Calculated properties

rev-vdW-DF2 gives a bilayer of H-MoSTe (S-Mo-Te from the bottom) on H-MoSTe (Te-Mo-S from the bottom) in AbA AcA stacking (sites labeled bottom to top, uppercase for anions and lowercase for cations) (remark: not checked against measurements; sensitive to the choice of valence shells) a ΔE_tot w.r.t. AbA BaB stacking of 73.87 meV per unit cell and an interlayer gap Δz between the interfacial atomic planes of 3.557 Å.